K2PdSeS (space group C2/m, No. 12) by r²SCAN, of the electrons alone, at long wavelengths → birefringence 1.011, refractive index 2.371
Ag2CuAsS4 (space group I-4) by DFT-r2SCAN → net magnetic moment 0.00 μB/atom
ZnGaSnP3 (space group Cm, No. 8) by DFT-HSE06 → calculated least direct gap 1.77 eV, density 4.37 g/cm³, energy above competing phases 13 meV/atom
trirubidium arsenide (space group P63/mmc, No. 194) by r²SCAN+rVV10 → density 3.30 g/cm³, energy above competing phases -76 meV/atom, cohesive energy 1.81 eV/atom
aluminum triiodide (space group Pnma, No. 62) by r²SCAN+rVV10 → net magnetic moment 0.00 μB/atom
MgRh4Al3 (space group Im-3m, No. 229) by DFT-r2SCAN → resistivity at 300 K of a square wire 8 nm wide in r2SCAN 26.7 μΩ cm
CsSb4F13 (space group C2) by DFT-r2SCAN → energy above competing phases -7 meV/atom
Sr2GaSbO6 (space group I4/m, No. 87) by DFT-r2SCAN → hole mass in the heaviest direction 2.62 mₑ, holes' distance to the next band at their edge 0.00 eV, least vertical distance from the electrons' band to the next, near its edge 3.89 eV, holes' least distance to the next band, among the states near their edge 0.00 eV
wolframite-type indium orthovanadate by DFT-r2SCAN → hole mass in the heaviest direction 5.99 mₑ, holes' distance to the next band at their edge 0.67 eV, electrons' least distance to the next band, among the states near their edge 0.51 eV, holes' least distance to the next band, among the states near their edge 0.29 eV, distance from the electrons' edge to the other spin's 0.00 eV, distance from the holes' edge to the other spin's 0.00 eV
Pb2SnCl6 (space group P-62m, No. 189) by r²SCAN+rVV10 → density 5.59 g/cm³, cohesive energy 3.30 eV/atom
CaHfRh2 (space group Fm-3m) by DFT-r2SCAN → density 9.87 g/cm³, energy above competing phases 133 meV/atom, cohesive energy 5.47 eV/atom, states at Fermi level 0.33 per eV per atom
Ba2BiVO6 (space group Cmc21, No. 36) by r²SCAN, of the electrons alone, at long wavelengths → refractive index 1.900, birefringence 0.171